Computed values

compound & symmetry & theory & result \\
\hline
C$_{3}$Ge$_{3}$Ti$_{4}$V$_{2}$ & C2/c & r2SCAN & ρλ along the worst axis 25.6 ×10⁻¹⁶ Ω m² \\
Sc2P & Pnma & r2SCAN & ρλ along the worst axis 40.2 ×10⁻¹⁶ Ω m²; transport spin polarisation 5 % \\